First-principles data

formula, case, method, result
"Ru(0001), with a quarter layer of O in hcp hollows (2×2)", "Ta atom (bonded to 5 F, and to O of the surface) of intact adsorbed TaF5, coverage 0.99 per nm²", r2SCAN+rVV10, d_min(Ta–F) 1.85 Å; Ta-F bond length (max) 2.01 Å; Ta–O(surf) bond length 2.09 Å; z coordinate relative to the highest non-hydrogen atom of the slab without adsorbate 2.0 Å
gaseous tantalum pentafluoride (TaF5), "Ta atom (bonded to 5 F), isolated molecule", r2SCAN+rVV10, d_min(Ta–F) 1.84 Å; Ta-F bond length (max) 1.88 Å
β-Si3N4(0001) with 6.0 NH2 and 6.0 NH per nm², "Ta atom (bonded to 5 F, and to N of the surface) of intact adsorbed TaF5, coverage 0.67 per nm²", r2SCAN+rVV10, d_min(Ta–F) 1.86 Å; Ta-F bond length (max) 1.90 Å; Ta–N(surf) bond length 2.23 Å; z coordinate relative to the highest non-hydrogen atom of the slab without adsorbate 2.2 Å